First-principles data

compound  symmetry  case  method  remark  result  experimental value
BeCd3S2Se2  R3m  -  DFT (r2SCAN)  without LO-TO splitting  highest phonon wavenumber at q = 0 (without LO–TO splitting) 590 cm⁻¹  -
Ni5GeSi  P4/mmm  +1% biaxial strain in the (110) plane  DFT (r2SCAN)  -  cell parameter a 3.623 Å; c 6.196 Å; calculated density 8.050 g/cc; average nearest-neighbor distance ⟨d_NN⟩ 2.338 Å; smallest first-neighbour distance of nickel 2.271 Å; longest Ni–neighbour distance in the first coordination sphere 2.741 Å  -
Cr2B  I4/mcm  +2% biaxial strain in the (001) plane  DFT (LDA)  -  calculated electronic band gap 0.00 eV  unstrained Cr2B (tetragonal, I4/mcm): band gap 0 eV (metallic, no gap)
C3H7PO2  P-1, #2  under an applied pressure of 3 GPa  r²SCAN+D3(BJ)  doubtful  electron band mass 3.90 m₀  -